Calculated properties

Calculations on MoTi2Si6 (#21) with DFT-r2SCAN yield an optical absorption per unit volume of a small spherical particle in water between 400 and 700 nm of 8.2 μm²/μm³ and an optical absorption per unit volume of a small spherical particle in water between 700 and 1350 nm of 5.2 μm²/μm³. Calculations on IrNi5 (#189) with DFT-r2SCAN yield an optical absorption per unit volume of a small spherical particle in water between 400 and 700 nm of 11 μm²/μm³ and an optical absorption per unit volume of a small spherical particle in water between 700 and 1350 nm of 3.1 μm²/μm³. Calculations on Pd5YSi (#123) with DFT-r2SCAN yield an optical absorption per unit volume of a small spherical particle in water between 400 and 700 nm of 13 μm²/μm³ and an optical absorption per unit volume of a small spherical particle in water between 700 and 1350 nm of 3.4 μm²/μm³. Calculations on Ni3Cu3Al2 (Pmmm) with DFT-r2SCAN yield an optical absorption per unit volume of a small spherical particle in water between 400 and 700 nm of 19 μm²/μm³ and an optical absorption per unit volume of a small spherical particle in water between 700 and 1350 nm of 4.3 μm²/μm³. With DFT-r2SCAN, we obtain for GaAuTi (#194) an optical absorption per unit volume of a small spherical particle in water between 400 and 700 nm of 13 μm²/μm³ and an optical absorption per unit volume of a small spherical particle in water between 700 and 1350 nm of 4.8 μm²/μm³. With DFT-r2SCAN, we obtain for YScIr2 (P4/mmm) an optical absorption per unit volume of a small spherical particle in water between 400 and 700 nm of 23 μm²/μm³ and an optical absorption per unit volume of a small spherical particle in water between 700 and 1350 nm of 4.1 μm²/μm³. With DFT-r2SCAN, we obtain for Sn4PtPdLa2 (#6) an optical absorption per unit volume of a small spherical particle in water between 400 and 700 nm of 15 μm²/μm³ and an optical absorption per unit volume of a small spherical particle in water between 700 and 1350 nm of 6.5 μm²/μm³. With DFT-r2SCAN, we obtain for Pt2YSrP2 (#164) an optical absorption per unit volume of a small spherical particle in water between 400 and 700 nm of 25 μm²/μm³ and an optical absorption per unit volume of a small spherical particle in water between 700 and 1350 nm of 5.7 μm²/μm³.